Q: What does r²SCAN+rVV10 give for one Ag atom adsorbed on the Cu(110) slab with an applied equibiaxial tensile strain of 3%?
A: The energy change on swapping places with a surface atom is 0.128 eV.

Q: What does r²SCAN+rVV10 give for a single In adatom on Au(111)?
A: The energy change on swapping places with a surface atom is 0.373 eV.